{"formula": "K2ReI6", "sg": "Fm-3m", "xc": "PBE", "density ρ [g/cm3]": 4.50, "energy above the convex hull of competing phases [meV/atom]": 69, "E_coh [eV per atom]": 2.57}
{"formula": "MnTiO3-II", "xc": "r²SCAN", "density ρ [g/cm3]": 4.70, "energy above the convex hull of competing phases [meV/atom]": 37, "E_coh [eV per atom]": 6.08, "lab value": "density = 4.68 g/cm³ (LiNbO3 structure (MnTiO3-II))"}
{"formula": "Ba2CeUO6", "sg": "C2/m", "xc": "r2SCAN+U", "density ρ [g/cm3]": 7.14, "energy above the convex hull of competing phases [meV/atom]": -77}
{"formula": "CuNbN2", "sg": "R-3m", "xc": "r²SCAN", "density ρ [g/cm3]": 6.18, "energy above the convex hull of competing phases [meV/atom]": 137, "E_coh [eV per atom]": 5.56}
{"formula": "VCl4", "sg": "I222", "xc": "r2SCAN+U+rVV10", "density ρ [g/cm3]": 2.29, "energy above the convex hull of competing phases [meV/atom]": 14}
{"formula": "BaAl2Si2O8", "sg": "P-3", "xc": "r²SCAN", "density ρ [g/cm3]": 3.28, "energy above the convex hull of competing phases [meV/atom]": -47, "E_coh [eV per atom]": 6.45, "lab value": "BaAl2Si2O8 (hexacelsian): density = 3.26 g/cm³ (298 K)"}
{"formula": "MnCO3", "sg": "R3", "xc": "r2SCAN+U", "density ρ [g/cm3]": 3.65, "energy above the convex hull of competing phases [meV/atom]": 23, "lab value": "MnCO3 (rhodochrosite, R-3c): density = 3.6 g/cm³"}
{"formula": "CsRb2YF6", "sg": "R3", "xc": "r²SCAN", "density ρ [g/cm3]": 3.86, "energy above the convex hull of competing phases [meV/atom]": 11, "E_coh [eV per atom]": 4.71}
{"formula": "Y2Fe3Ir", "sg": "R-3m", "xc": "PBE", "density ρ [g/cm3]": 8.85, "energy above the convex hull of competing phases [meV/atom]": 28, "E_coh [eV per atom]": 5.41, "density of states at the Fermi level [per eV per atom]": 0.70}
{"formula": "Li2AgSb", "sg": "F-43m", "xc": "r2SCAN+rVV10", "density ρ [g/cm3]": 5.66, "energy above the convex hull of competing phases [meV/atom]": 0, "E_coh [eV per atom]": 2.79}
{"formula": "Fe3VO6", "sg": "C2", "xc": "r2SCAN+U", "density ρ [g/cm3]": 4.79, "energy above the convex hull of competing phases [meV/atom]": 34}
{"formula": "Li2AgSn", "sg": "F-43m", "xc": "r²SCAN", "density ρ [g/cm3]": 5.70, "energy above the convex hull of competing phases [meV/atom]": -28, "E_coh [eV per atom]": 2.69, "density of states at the Fermi level [per eV per atom]": 0.26}